| compound | space group | method | result |
|---|---|---|---|
| C26H36CoN2O14 | P-1 | r²SCAN+rVV10 | electron DOS effective mass 14 mₑ; conduction band effective density of states Nc at 300 K 1.3e+21 cm⁻³; energy offset of the next same-spin conduction band 0.43 eV; absolute energy difference between the majority- and minority-spin conduction band edges 0.44 eV; density of states effective mass of holes 15 mₑ; effective density of states at the valence band edge at 300 K 1.5e+21 cm⁻³ |
| La2Ni4PdGa3 | P-4m2 | r²SCAN | zz component of the La electric-field-gradient tensor in its principal axis system -2.75 ×10²¹ V/m²; asymmetry parameter of the electric field gradient at La 0.29; magnitude of CQ(La) 13.7 MHz; position of the highest-frequency peak in the lanthanum NQR spectrum 2.91 MHz; zz component of the Pd electric-field-gradient tensor in its principal axis system 1.29 ×10²¹ V/m²; asymmetry parameter of the electric field gradient at Pd 0.00 |